Simulation summary

DFT-r2SCAN gives an O vacancy near the interface of amorphous ZrO2 on amorphous Al2O3 (1.9 Å into the amorphous Al2O3 from interface 1, at a site bonded to 3 Al) (remark: one site in one model; the glass itself may hold the carrier; includes a wider rearrangement of the stack; not converged with the cell's size; a lower structure may be missing; the same calculation in HSE06 missed its lab check) a +2/0 CTL referenced to the VBM of amorphous ZrO2 of 3.73 eV.